rev-vdW-DF2 predicts that NH₂NH adsorbed on Mo(110) with a precoverage of 1.7 C₆H₆ nm⁻² (periodic surface cell of 1.75 square nanometres) has a d_min(N–Mo), adsorbate N to surface Mo of 2.15 Å, an adsorbate N–H bond length of 1.03 Å and a d(N–N) in the adsorbate of 1.46 Å.